Simulation summary

CrFeO3 (space group R-3), -1.2% uniaxial strain along [0001]; PBE; mean ε_trans 0.339 %
NiAs-type ScTe (space group P63/mmc); r²SCAN; DOS near EF (about ±0.2 eV) 0.720 states/eV per atom; Fermi-surface average of vF 3.274 10⁵ m/s